DFT results

Ca5Bi6O8Br12 (Immm, orthorhombic) was studied in r2SCAN, where its average Bader volume of Ca equals 13.2 Å^3, its average Bader volume of Bi equals 20.0 Å^3, its average Bader volume of O equals 13.2 Å^3 and its average Bader volume of Br equals 37.3 Å^3.
CsCu3Sc2S5 (Cmcm, orthorhombic) was studied in r2SCAN, where its average Bader volume of Cs equals 30.0 Å^3, its average Bader volume of Cu equals 13.4 Å^3, its average Bader volume of Sc equals 10.2 Å^3 and its average Bader volume of S equals 24.3 Å^3.